DFT results

r²SCAN predicts that a dilute Cd solute in YGa2 (space group P6/mmm) has an Y-site substitutional solution enthalpy of Cd of 1.15 eV, a solution energy of Cd on the Y site at saturation of 1.15 eV, a ΔV per Cd-for-Y substitution of 0.4 Å^3 and an Eb(Cd_Y–vacancy) of 0.49 eV.